Q: What does ωB97X-D3(BJ) give for the RhCl(PF₃)₂ + SiH₃ → Rh(PF₃)₂ + SiH₃Cl TS (abstraction, gas phase) (doublet reaction channel)?
A: The Rh···Cl separation in the bond undergoing cleavage is 2.38 Å, the Mayer bond order for the Rh-Cl bond being cleaved is 0.54, the forming Si–Cl bond length is 2.25 Å and the Mayer's bond order for the nascent silicon-chlorine bond is 0.72.